Simulation summary

Cs2AgIrCl6 (110) (#225), 14.2 Å thick by PBEsol → E$_{vac}$ − E$_{CBM}$ 5.19 eV
PbBiO$_2$F(100) surface (P2$_1$/m, No. 11), slab thickness = 12.3 Å by LDA → E$_{vac}$ − E$_{CBM}$ 3.21 eV
CaHgBr2 (R-3m), (11-20) surface, 4.1 Å film by r2SCAN → E$_{vac}$ − E$_{CBM}$ 2.32 eV
RbHgBiBr$_6$ (rubidium mercury bismuth bromide) (P312, No. 149), (11$\bar{2}$0) surface, slab thickness = 14.6 Å by mBEEF → E$_{vac}$ − E$_{CBM}$ 4.30 eV
Pb$_4$SnS$_3$Se$_2$(100) surface (Imm2, No. 44), slab thickness = 8.4 Å by HISS+SOC → E$_{vac}$ − E$_{CBM}$ 3.78 eV
Cs$_2$OsO$_2$Cl$_4$(100) surface (I4/mmm, No. 139), slab thickness = 3.6 Å by HSE06 → E$_{vac}$ − E$_{CBM}$ 3.27 eV
SnSSe (P2/m, No. 10), two-dimensional crystal, 1-layer-thick film by HSE06+D3 → E$_{vac}$ − E$_{CBM}$ 4.95 eV
In$_3$Al$_2$N$_3$P$_2$(010) surface (Cm, No. 8), slab thickness = 7.2 Å by HSEsol → E$_{vac}$ − E$_{CBM}$ 4.00 eV
Ga5PAs2Sb2 (Cm), (010) surface, 8.2 Å film by HSE06 → E$_{vac}$ − E$_{CBM}$ 3.75 eV
BaAgBi (P-6m2), (11-20) surface, 12.2 Å film by r2SCAN+SOC → E$_{vac}$ − E$_{CBM}$ 3.22 eV
beta-AgGaO$_2$(010) surface, slab thickness = 14.2 Å by HSE06 → E$_{vac}$ − E$_{CBM}$ 5.01 eV
Cs$_2$SrZn$_2$Se$_4$ (cesium strontium zinc selenide) (C2/m, No. 12), (110) surface, slab thickness = 12.2 Å by r2SCAN → E$_{vac}$ − E$_{CBM}$ 2.57 eV
Pb3Sn2SeTe4 (Imm2), (100) surface, 8.9 Å film by r2SCAN → E$_{vac}$ − E$_{CBM}$ 3.82 eV
BeCd2O3 (Cmc21), (110) surface, 10.0 Å film by r2SCAN → E$_{vac}$ − E$_{CBM}$ 4.87 eV
NbCuTe$_2$ (niobium copper telluride) (P2$_1$/m, No. 11), (010) surface, slab thickness = 7.5 Å by r2SCAN+SOC → E$_{vac}$ − E$_{CBM}$ 4.20 eV
SrNiTeO$_6$(11$\bar{2}$0) surface (P312, No. 149), slab thickness = 7.5 Å by r2SCAN (remark: doubtful: the cells may be in different spin or electronic states, so their differences needn't come from the stated change) → E$_{vac}$ − E$_{CBM}$ 5.88 eV
BaAl2Te4 (P4/nbm), (101) surface, 10.5 Å film by N12 (remark: doubtful: the cells may differ in a second way, such as a distortion that only some of them made, so their differences needn't come from the stated change) → E$_{vac}$ − E$_{CBM}$ 3.18 eV
MgPb$_2$Sn$_2$Se$_5$ (magnesium lead tin selenide) (Imm2, No. 44), (010) surface, slab thickness = 12.0 Å by r2SCAN → E$_{vac}$ − E$_{CBM}$ 3.41 eV
InAl$_2$As$_3$ (indium aluminum arsenide) (Pmn2$_1$, No. 31), (100) surface, slab thickness = 12.3 Å by LDA → E$_{vac}$ − E$_{CBM}$ 4.31 eV
Ti$_2$VO$_6$ (titanium vanadium oxide) (Pnnm, No. 58), (010) surface, slab thickness = 9.9 Å by HSE06 → E$_{vac}$ − E$_{CBM}$ 4.47 eV
Ba$_2$SrAl$_2$As$_4$ (barium strontium aluminum arsenide) (C2/m, No. 12), (010) surface, slab thickness = 6.2 Å by r2SCAN → E$_{vac}$ − E$_{CBM}$ 2.71 eV
RbLiCd$_3$O$_4$ (rubidium lithium cadmium oxide) (Cm, No. 8), (010) surface, slab thickness = 3.7 Å by GAM → E$_{vac}$ − E$_{CBM}$ 2.10 eV
RbNaO (rubidium sodium oxide) (P4/nmm, No. 129), (100) surface, slab thickness = 6.1 Å by HSE06 → E$_{vac}$ − E$_{CBM}$ 1.22 eV
BaSn$_2$O$_3$ (barium tin oxide) (Imma, No. 74), (100) surface, slab thickness = 9.2 Å by WC → E$_{vac}$ − E$_{CBM}$ 3.09 eV
RbCaCO$_3$F(11$\bar{2}$0) surface (P$\bar{6}$m2, No. 187), slab thickness = 7.7 Å by GAM → E$_{vac}$ − E$_{CBM}$ 1.70 eV
In2SbBi (I-42d), (110) surface, 9.4 Å film by HSE06 → E$_{vac}$ − E$_{CBM}$ 3.71 eV
Sc$_4$BBr$_3$Cl$_2$(010) surface (C2/m, No. 12), slab thickness = 3.6 Å by PBEsol → E$_{vac}$ − E$_{CBM}$ 2.93 eV
NaRhSe$_2$ (sodium rhodium selenide) (R$\bar{3}$m, No. 166), (11$\bar{2}$0) surface, slab thickness = 7.6 Å by TM → E$_{vac}$ − E$_{CBM}$ 4.13 eV
KO$_3$I(010) surface (P2$_1$/m, No. 11), slab thickness = 6.4 Å by HSE06@PBE → E$_{vac}$ − E$_{CBM}$ 2.30 eV
Zn$_5$SeTe$_4$(100) surface (I$\bar{4}$m2, No. 119), slab thickness = 6.4 Å by LDA → E$_{vac}$ − E$_{CBM}$ 3.73 eV
K$_2$CuNbSe$_4$ (potassium copper niobium selenide) (Fddd, No. 70), (010) surface, slab thickness = 16.7 Å by r2SCAN → E$_{vac}$ − E$_{CBM}$ 3.53 eV
Cs$_2$LiSb (cesium lithium antimonide) (Cmcm, No. 63), (010) surface, slab thickness = 17.5 Å by HSE06 → E$_{vac}$ − E$_{CBM}$ 1.73 eV